First-principles data

Q: What does DFT-PBEsol give for Ag3Rh3Cu6Al4 [Cm, #8]?
A: The density is 8.646 g/cm³, the mean distance to the nearest neighbour is 2.489 Å, the lattice constant a is 10.29 Å, the lattice constant b is 8.131 Å, the lattice constant c is 7.192 Å and the β of the conventional cell is 134.3 °.

Q: What does MACE-MPA-0 (machine-learned potential) give for ZrWCoSi2 [I-4m2] (-1.5% biaxial strain in the (001) plane)?
A: The volume is 15.2 Å³/atom.